Computed values

trigonal intermetallic BaSr8Ca3 (space group P-31m, No. 162) was studied in r²SCAN, where its E_form equals 0.0 eV atom⁻¹.
triclinic C15H11N3O6 (space group P-1, No. 2) was studied in r²SCAN+rVV10, where its electron eff. mass (5° off the (100) normal) equals 23 m₀.
Within r²SCAN+rVV10, monoclinic barium gold bismuth arsenide Ba4AuBi2As2 (space group C2/m, No. 12) is found to have an interband contribution to ε_2 at 0.5 eV of 0.15, an interband contribution to ε_2 at 0.75 eV of 1.2, an interband contribution to ε_2 at 1 eV of 3.1, an interband contribution to ε_2 at 1.25 eV of 5.9, an interband contribution to ε_2 at 1.5 eV of 9.5 and an interband contribution to ε_2 at 2 eV of 11.
CaAu2GaAl (space group P4/nmm) was studied in r²SCAN, where its avg. Bader vol. (Ca) equals 14.4 Å^3, its avg. Bader vol. (Au) equals 30.5 Å^3, its avg. Bader vol. (Ga) equals 17.0 Å^3 and its avg. Bader vol. (Al) equals 8.7 Å^3.